Computed values

| Crystal | Case | Functional | Enthalpy of reaction at 298 K [eV] |
|---|---|---|---|
| reaction Ru(cod)(CO)3(g) + 2 H2(g) → Ru(s) + 4 C2H4(g) + 3 CO(g) | cod: 1,5-cyclooctadiene | CCSD(T) with measured sublimation enthalpies | 2.61 |